Relaxed structures from a DFT study of Be on Ga's site at the Sb core of the 30° Shockley partial in GaSb (F-43m)

They can include metastable forms and reference structures, such as a clean host or a free molecule. Learned potentials proposed many of the starting structures, and made any amorphous part.

The defect in the dipole's cell (BeGa287Sb288, charge +1), relaxed in r2SCAN:
576
Lattice="23.1983 -21.2788 1.0439 21.9976 21.2788 -0.9209 0 0 17.3492" pbc="T T T"
Sb 13.514 10.173 -0.389
Ga 16.037 11.047 -0.251
Ga 31.076 11.073 -0.314
Sb 18.596 6.633 -0.2
Sb 26.126 6.625 -0.167
Ga 21.105 7.508 -0.166
Ga 28.622 7.506 -0.223
Sb 21.082 10.166 -0.182
Sb 28.592 10.159 -0.23
Ga 23.588 11.046 -0.177
Sb 16.069 13.715 -0.221
Ga 18.59 14.593 -0.151
Ga 26.094 14.591 -0.171
Sb 23.703 3.085 -0.078
Ga 18.654 3.976 -0.126
Ga 26.198 3.97 -0.105
Sb 23.593 13.705 -0.139
Sb 26.127 17.248 -0.09
Sb 18.661 17.255 -0.058
Ga 21.182 18.154 -0.034
Ga 16.395 0.429 0.067
Ga 23.821 0.429 0.053
Ga 14.029 -3.074 0.313
Ga 29.067 -3.098 0.267
Sb 13.935 -0.413 0.3
Sb 31.695 -7.505 0.435
Sb 34.228 -3.88 0.435
Ga 11.612 -6.807 0.504
Ga 34.212 -6.567 0.536
Sb 11.635 -4.197 0.519
Sb 9.082 -7.574 0.638
Ga 6.616 -3.123 0.766
Ga 36.773 -3.04 0.929
Sb 6.678 -0.451 0.94
Ga 4.24 0.478 1.05
Sb 44.602 -0.457 1.182
Ga 42.125 0.447 1.252
Sb 4.577 3.122 1.305
Sb 36.938 -0.395 1.416
Ga 7.138 3.98 1.377
Sb 7.189 6.644 1.482
Ga 37.319 4.056 1.625
Sb 37.358 6.695 1.665
Ga 9.728 7.493 1.692
Sb 12.362 2.873 1.846
Sb 34.835 3.217 1.83
Ga 32.362 7.567 1.801
Sb 32.341 10.206 1.826
Ga 12.257 11.093 1.752
Ga 14.806 3.939 1.945
Sb 14.796 6.609 1.86
Sb 29.886 6.636 1.936
Sb 17.303 10.166 1.93
Ga 27.34 11.043 1.946
Sb 10.499 -0.609 2.023
Ga 29.948 3.979 2.007
Sb 22.368 6.625 2.011
Ga 17.31 7.5 1.952
Ga 24.87 7.504 2.002
Sb 24.841 10.161 1.988
Ga 19.817 11.046 1.983
Sb 19.838 13.709 2.022
Sb 27.337 13.697 1.979
Ga 22.347 14.595 2.038
Sb 32.522 -0.438 2.132
Sb 19.932 3.09 2.066
Sb 27.461 3.088 2.066
Ga 22.434 3.968 2.077
Sb 22.405 17.255 2.13
Ga 24.912 18.153 2.104
Sb 25.127 -0.454 2.212
Be 12.691 0.426 2.246
Ga 20.078 0.438 2.243
Ga 27.621 0.433 2.169
Ga 22.77 -17.265 2.348
Sb 17.59 -0.443 2.288
Sb 20.267 -18.165 2.386
Sb 22.84 -14.609 2.435
Ga 25.352 -13.725 2.444
Ga 22.832 -6.64 2.443
Sb 22.768 -3.984 2.372
Ga 17.738 -3.096 2.397
Ga 25.272 -3.107 2.376
Ga 17.852 -13.705 2.5
Sb 17.855 -11.054 2.526
Sb 25.374 -11.066 2.477
Ga 20.355 -10.174 2.478
Ga 27.891 -10.188 2.523
Sb 20.33 -7.519 2.459
Sb 27.881 -7.527 2.496
Ga 15.312 -6.646 2.538
Sb 15.256 -3.994 2.481
Sb 30.354 -3.981 2.479
Ga 32.864 -3.056 2.532
Ga 30.397 -6.642 2.578
Ga 10.344 -3.196 2.609
Sb 32.944 -11.103 2.686
Ga 12.85 -10.214 2.663
Sb 12.834 -7.574 2.693
Sb 35.477 -7.504 2.739
Ga 34.811 0.704 2.669
Ga 7.833 -6.696 2.822
Sb 7.858 -4.053 2.879
Ga 38.008 -6.658 2.979
Ga 8.195 0.428 2.979
Sb 38.066 -3.994 3.072
Ga 40.613 -3.128 3.161
Sb 3.059 -0.457 3.216
Ga 0.585 0.457 3.287
Sb 40.892 -0.472 3.405
Ga 38.422 0.393 3.517
Sb 8.447 3.058 3.529
Sb 38.542 3.085 3.74
Ga 11.029 3.86 3.883
Sb 11.001 6.556 3.886
Ga 36.114 7.562 3.852
Sb 13.516 10.175 3.948
Ga 33.629 4.17 3.99
Sb 33.591 6.778 3.982
Ga 13.512 7.493 3.999
Ga 31.093 11.061 4.019
Sb 16.134 3.077 4.147
Sb 18.588 6.624 4.136
Ga 28.632 7.518 4.11
Sb 28.597 10.17 4.104
Ga 16.035 11.056 4.086
Sb 16.058 13.725 4.12
Sb 31.21 3.09 4.159
Ga 18.643 3.963 4.212
Ga 26.2 3.968 4.23
Sb 26.137 6.626 4.167
Ga 21.098 7.504 4.17
Sb 21.081 10.164 4.153
Ga 23.588 11.048 4.159
Sb 23.603 13.709 4.195
Ga 18.58 14.595 4.193
Ga 26.108 14.598 4.163
Sb 26.164 17.259 4.242
Ga 31.278 0.408 4.311
Sb 23.708 3.087 4.255
Sb 18.641 17.256 4.294
Ga 21.159 18.152 4.31
Sb 28.807 -0.456 4.392
Sb 13.694 -0.434 4.385
Sb 21.384 -0.449 4.395
Ga 16.218 0.423 4.413
Ga 23.872 0.433 4.374
Sb 24.005 -18.159 4.513
Ga 26.53 -17.262 4.523
Ga 21.504 -3.103 4.531
Ga 19.023 -17.27 4.571
Sb 26.603 -14.604 4.617
Ga 21.588 -13.723 4.611
Sb 21.604 -11.064 4.644
Ga 24.111 -10.183 4.642
Sb 24.092 -7.525 4.622
Ga 26.603 -6.651 4.65
Ga 19.075 -6.64 4.629
Sb 19.011 -3.987 4.56
Sb 26.544 -3.994 4.569
Ga 13.998 -3.059 4.633
Ga 29.052 -3.102 4.611
Sb 19.088 -14.611 4.651
Ga 29.129 -13.728 4.681
Sb 29.162 -11.062 4.705
Ga 16.606 -10.176 4.705
Sb 16.581 -7.526 4.69
Sb 14.12 -11.083 4.798
Ga 31.688 -10.183 4.827
Sb 31.701 -7.504 4.771
Ga 11.548 -6.636 4.845
Sb 11.523 -3.97 4.848
Sb 34.248 -3.882 4.769
Ga 34.221 -6.569 4.87
Sb 9.074 -7.57 4.973
Ga 6.677 -3.133 5.092
Ga 36.816 -3.083 5.245
Sb 6.937 -0.469 5.19
Ga 34.897 0.698 5.183
Ga 4.436 0.454 5.33
Sb 44.515 -0.457 5.554
Ga 42.035 0.45 5.641
Sb 4.605 3.112 5.631
Sb 37.183 -0.465 5.7
Ga 7.152 3.976 5.685
Sb 7.197 6.641 5.804
Ga 37.346 4.061 5.921
Sb 37.367 6.698 5.999
Ga 9.733 7.486 6.015
Sb 34.876 3.197 6.081
Ga 12.256 11.094 6.089
Sb 12.317 3.015 6.18
Sb 14.794 6.612 6.2
Ga 32.355 7.576 6.185
Sb 32.34 10.213 6.184
Ga 14.838 3.941 6.283
Ga 29.939 3.984 6.306
Sb 22.369 6.624 6.344
Sb 29.879 6.64 6.275
Ga 17.312 7.501 6.289
Ga 24.871 7.501 6.334
Sb 17.304 10.165 6.264
Sb 24.838 10.157 6.323
Ga 19.82 11.043 6.318
Ga 27.337 11.034 6.285
Sb 27.326 13.685 6.322
Sb 32.745 -0.382 6.414
Sb 19.937 3.09 6.397
Sb 27.455 3.088 6.406
Ga 22.438 3.967 6.412
Sb 19.843 13.706 6.355
Ga 22.353 14.594 6.37
Ga 24.923 18.159 6.426
Sb 17.614 -0.452 6.539
Ga 20.098 0.438 6.531
Sb 22.415 17.255 6.455
Sb 25.092 -0.457 6.578
Ga 27.573 0.432 6.552
Sb 20.251 -18.163 6.73
Ga 22.76 -17.263 6.69
Sb 22.764 -3.987 6.714
Ga 17.746 -3.102 6.717
Ga 25.267 -3.11 6.718
Ga 12.598 0.393 6.692
Sb 22.834 -14.606 6.776
Ga 17.858 -13.702 6.832
Ga 25.346 -13.717 6.783
Sb 25.375 -11.058 6.815
Ga 20.356 -10.173 6.818
Sb 20.327 -7.519 6.803
Sb 27.891 -7.517 6.833
Ga 22.83 -6.642 6.786
Sb 15.261 -3.992 6.782
Sb 30.378 -3.959 6.81
Sb 17.857 -11.052 6.866
Ga 27.894 -10.179 6.862
Ga 15.316 -6.646 6.856
Ga 30.411 -6.626 6.911
Ga 32.893 -3.018 6.854
Sb 32.947 -11.108 7.02
Ga 12.851 -10.218 6.965
Sb 12.837 -7.578 6.955
Sb 35.472 -7.504 7.081
Ga 10.311 -3.252 7.127
Ga 7.82 -6.719 7.165
Ga 38.001 -6.654 7.331
Sb 7.82 -4.08 7.253
Sb 38.046 -3.988 7.44
Ga 40.587 -3.116 7.513
Sb 3.118 -0.449 7.474
Ga 7.95 0.474 7.489
Ga 0.64 0.458 7.563
Sb 10.309 -0.66 7.734
Sb 40.769 -0.452 7.802
Sb 8.4 3.088 7.884
Ga 38.279 0.482 7.953
Sb 38.512 3.142 8.091
Sb 10.986 6.574 8.234
Ga 36.111 7.568 8.187
Ga 10.988 3.886 8.269
Ga 33.644 4.009 8.302
Sb 33.626 6.666 8.308
Ga 13.509 7.496 8.339
Sb 13.515 10.176 8.285
Sb 28.59 10.157 8.444
Ga 16.039 11.049 8.422
Ga 31.075 11.069 8.36
Sb 16.162 3.084 8.491
Sb 31.177 3.119 8.486
Ga 18.663 3.978 8.547
Sb 18.599 6.635 8.473
Sb 26.126 6.624 8.507
Ga 21.108 7.508 8.507
Ga 28.622 7.504 8.451
Sb 21.082 10.167 8.492
Ga 23.588 11.046 8.497
Sb 16.069 13.716 8.453
Sb 23.592 13.705 8.535
Ga 18.59 14.594 8.524
Ga 26.092 14.59 8.503
Ga 31.405 0.475 8.557
Sb 23.702 3.084 8.595
Ga 26.197 3.969 8.569
Sb 26.123 17.247 8.584
Sb 18.661 17.255 8.617
Ga 21.182 18.154 8.64
Sb 21.327 -0.449 8.741
Sb 28.91 -0.447 8.691
Ga 16.454 0.443 8.727
Ga 23.819 0.429 8.725
Sb 24.016 -18.159 8.84
Ga 26.539 -17.264 8.847
Sb 14.008 -0.478 8.805
Ga 19.019 -17.265 8.917
Sb 26.608 -14.606 8.945
Sb 18.997 -3.984 8.899
Sb 26.555 -3.985 8.904
Ga 21.492 -3.102 8.868
Ga 29.068 -3.098 8.942
Sb 19.083 -14.607 8.993
Ga 21.586 -13.722 8.952
Ga 29.136 -13.738 9.011
Sb 21.607 -11.063 8.983
Sb 29.163 -11.069 9.04
Ga 16.594 -10.176 9.041
Ga 24.114 -10.18 8.981
Sb 16.562 -7.523 9.028
Sb 24.099 -7.522 8.959
Ga 19.06 -6.639 8.968
Ga 26.611 -6.644 8.985
Ga 14.039 -3.138 8.973
Sb 14.097 -11.062 9.136
Sb 31.695 -7.507 9.109
Sb 34.228 -3.88 9.11
Ga 31.688 -10.187 9.161
Ga 11.611 -6.821 9.174
Ga 34.212 -6.568 9.21
Sb 11.627 -4.208 9.176
Sb 9.079 -7.578 9.31
Ga 6.612 -3.127 9.439
Ga 36.773 -3.041 9.603
Sb 6.659 -0.45 9.602
Ga 4.223 0.482 9.719
Sb 44.602 -0.457 9.856
Ga 42.125 0.447 9.926
Sb 4.574 3.122 9.98
Ga 7.133 3.986 10.047
Sb 36.938 -0.396 10.091
Sb 7.185 6.649 10.155
Ga 37.319 4.057 10.3
Sb 37.357 6.696 10.34
Ga 9.724 7.494 10.368
Ga 12.257 11.092 10.427
Sb 12.36 3.042 10.51
Sb 34.835 3.217 10.505
Sb 14.808 6.632 10.535
Ga 32.361 7.566 10.476
Sb 32.341 10.205 10.5
Ga 14.866 3.969 10.622
Sb 29.886 6.635 10.611
Ga 17.323 7.512 10.627
Sb 17.308 10.174 10.605
Ga 27.339 11.038 10.621
Sb 10.372 -0.672 10.667
Sb 19.935 3.091 10.74
Sb 27.461 3.088 10.74
Ga 29.947 3.979 10.681
Sb 22.368 6.625 10.686
Ga 24.87 7.503 10.677
Sb 24.839 10.159 10.663
Ga 19.822 11.051 10.658
Sb 19.839 13.712 10.697
Sb 27.332 13.691 10.653
Ga 22.349 14.596 10.713
Sb 32.522 -0.439 10.806
Ga 27.618 0.432 10.844
Ga 22.437 3.968 10.752
Sb 22.405 17.256 10.805
Ga 24.912 18.153 10.78
Sb 25.123 -0.453 10.886
Ga 12.742 0.434 10.936
Ga 20.089 0.439 10.916
Ga 22.771 -17.265 11.022
Sb 22.767 -3.984 11.046
Sb 17.602 -0.448 10.961
Sb 20.267 -18.165 11.061
Sb 22.84 -14.609 11.11
Ga 25.352 -13.725 11.119
Sb 20.329 -7.519 11.134
Ga 22.831 -6.64 11.118
Ga 17.75 -3.102 11.071
Ga 25.272 -3.107 11.051
Ga 17.851 -13.702 11.175
Sb 17.854 -11.051 11.201
Sb 25.375 -11.066 11.152
Ga 20.354 -10.174 11.152
Ga 27.891 -10.189 11.198
Sb 27.881 -7.528 11.171
Ga 15.314 -6.654 11.212
Sb 15.267 -4.001 11.156
Sb 30.354 -3.982 11.154
Ga 32.864 -3.056 11.207
Ga 12.85 -10.216 11.338
Ga 30.398 -6.644 11.253
Ga 10.343 -3.259 11.286
Ga 34.811 0.704 11.343
Sb 32.944 -11.102 11.361
Sb 12.834 -7.574 11.368
Sb 35.477 -7.505 11.414
Ga 7.828 -6.71 11.496
Sb 7.845 -4.067 11.555
Ga 38.009 -6.658 11.654
Sb 38.067 -3.994 11.747
Ga 8.119 0.453 11.665
Ga 40.613 -3.128 11.836
Sb 3.057 -0.457 11.893
Ga 0.584 0.456 11.962
Sb 40.893 -0.472 12.08
Ga 38.423 0.393 12.191
Sb 8.44 3.068 12.205
Sb 38.542 3.085 12.414
Ga 36.113 7.563 12.527
Ga 11.011 3.876 12.614
Sb 10.996 6.568 12.571
Sb 13.516 10.176 12.625
Ga 33.629 4.17 12.665
Sb 33.591 6.778 12.657
Ga 13.515 7.495 12.681
Ga 31.094 11.059 12.695
Sb 16.144 3.089 12.838
Sb 31.209 3.091 12.834
Sb 18.592 6.628 12.814
Sb 26.137 6.625 12.842
Ga 21.102 7.506 12.847
Ga 28.632 7.518 12.785
Sb 21.083 10.166 12.829
Sb 28.597 10.17 12.78
Ga 23.589 11.048 12.834
Ga 16.036 11.057 12.762
Sb 16.059 13.726 12.796
Ga 26.108 14.596 12.839
Sb 23.708 3.087 12.931
Ga 18.657 3.969 12.89
Ga 26.201 3.968 12.905
Sb 23.604 13.709 12.87
Ga 18.581 14.595 12.868
Sb 26.163 17.257 12.918
Ga 31.278 0.408 12.985
Sb 18.641 17.256 12.969
Ga 21.16 18.153 12.986
Sb 28.806 -0.456 13.066
Sb 21.38 -0.448 13.077
Ga 16.287 0.441 13.103
Ga 23.869 0.433 13.05
Sb 24.006 -18.159 13.188
Ga 19.023 -17.269 13.245
Ga 26.53 -17.261 13.201
Sb 19.014 -3.988 13.239
Sb 26.544 -3.994 13.243
Ga 21.506 -3.102 13.206
Sb 13.787 -0.469 13.233
Sb 19.088 -14.611 13.325
Sb 26.603 -14.604 13.293
Ga 21.589 -13.723 13.286
Sb 21.604 -11.064 13.319
Ga 24.111 -10.183 13.316
Sb 24.091 -7.525 13.297
Ga 26.603 -6.651 13.324
Ga 19.075 -6.641 13.305
Ga 14.011 -3.116 13.323
Ga 29.052 -3.102 13.285
Ga 29.129 -13.728 13.359
Sb 29.162 -11.062 13.381
Ga 16.605 -10.172 13.381
Sb 16.579 -7.522 13.372
Sb 31.701 -7.506 13.447
Sb 34.248 -3.883 13.443
Sb 14.12 -11.082 13.474
Ga 31.689 -10.185 13.506
Ga 11.549 -6.641 13.522
Ga 34.221 -6.569 13.545
Sb 11.522 -3.972 13.539
Sb 9.074 -7.571 13.649
Ga 6.677 -3.141 13.773
Ga 36.816 -3.083 13.92
Sb 6.928 -0.475 13.886
Ga 34.897 0.698 13.857
Ga 4.429 0.453 14.011
Sb 44.517 -0.457 14.231
Ga 42.036 0.45 14.316
Sb 4.605 3.111 14.308
Sb 37.183 -0.465 14.375
Ga 7.153 3.975 14.377
Sb 7.198 6.642 14.482
Ga 37.345 4.061 14.595
Sb 37.367 6.699 14.674
Ga 9.734 7.485 14.709
Sb 34.876 3.197 14.755
Ga 12.256 11.093 14.766
Sb 12.318 3.016 14.881
Sb 14.794 6.613 14.881
Ga 32.355 7.577 14.86
Sb 17.304 10.166 14.94
Sb 32.34 10.214 14.86
Ga 14.839 3.943 14.976
Ga 29.939 3.985 14.981
Sb 22.37 6.624 15.021
Sb 29.88 6.641 14.95
Ga 17.312 7.501 14.966
Ga 24.872 7.501 15.009
Sb 24.838 10.157 14.999
Ga 19.82 11.044 14.994
Ga 27.337 11.034 14.96
Sb 19.844 13.706 15.03
Sb 27.327 13.685 14.998
Ga 22.354 14.595 15.045
Sb 32.745 -0.382 15.088
Sb 19.939 3.091 15.078
Sb 27.455 3.088 15.081
Ga 22.439 3.968 15.088
Sb 22.416 17.255 15.131
Ga 24.924 18.159 15.103
Sb 17.617 -0.452 15.249
Ga 20.1 0.439 15.22
Ga 27.572 0.433 15.226
Sb 25.092 -0.456 15.253
Sb 20.251 -18.163 15.404
Ga 22.76 -17.263 15.365
Sb 22.764 -3.986 15.39
Ga 17.748 -3.104 15.395
Ga 25.267 -3.109 15.392
Sb 22.834 -14.606 15.45
Ga 17.858 -13.701 15.507
Ga 25.346 -13.717 15.459
Sb 17.857 -11.051 15.541
Sb 25.375 -11.058 15.489
Ga 20.356 -10.173 15.493
Ga 27.894 -10.18 15.538
Sb 20.327 -7.519 15.479
Sb 27.891 -7.517 15.507
Ga 15.316 -6.643 15.543
Ga 22.829 -6.642 15.46
Sb 15.263 -3.989 15.493
Sb 30.378 -3.959 15.484
Ga 32.893 -3.018 15.528
Ga 12.598 0.414 15.484
Ga 12.851 -10.215 15.641
Sb 12.837 -7.574 15.636
Ga 30.41 -6.626 15.586
Sb 32.947 -11.109 15.7
Sb 35.472 -7.504 15.756
Ga 7.822 -6.719 15.842
Ga 10.315 -3.244 15.824
Sb 7.825 -4.081 15.931
Ga 38 -6.654 16.006
Sb 38.046 -3.988 16.115
Ga 40.588 -3.116 16.188
Sb 3.121 -0.45 16.158
Ga 0.643 0.457 16.242
Ga 7.956 0.48 16.176
Sb 10.306 -0.659 16.441
Sb 40.769 -0.452 16.477
Ga 38.28 0.482 16.627
Sb 8.418 3.09 16.566
Sb 38.513 3.142 16.765
Sb 10.989 6.554 16.918
Ga 36.111 7.568 16.861
Ga 11.02 3.858 17.014
Ga 33.644 4.009 16.977
Sb 33.626 6.667 16.983
Ga 13.503 7.492 17.021
Ga 31.405 0.475 17.231
Sb 16.157 3.079 17.179
Sb 31.177 3.119 17.16
Sb 21.33 -0.449 17.424
Sb 28.911 -0.447 17.365
Sb 24.017 -18.159 17.515
Ga 26.54 -17.265 17.525
Ga 21.491 -3.103 17.545
Ga 19.019 -17.266 17.591
Sb 26.609 -14.607 17.621
Ga 21.586 -13.722 17.627
Sb 24.099 -7.522 17.633
Ga 19.06 -6.638 17.644
Sb 18.996 -3.983 17.579
Sb 26.555 -3.985 17.578
Sb 19.083 -14.607 17.667
Ga 29.137 -13.739 17.69
Sb 21.607 -11.063 17.657
Sb 29.163 -11.07 17.716
Ga 16.595 -10.178 17.718
Ga 24.115 -10.18 17.655
Sb 16.564 -7.525 17.709
Ga 26.611 -6.644 17.659
Sb 14.097 -11.061 17.811
Ga 31.687 -10.185 17.839
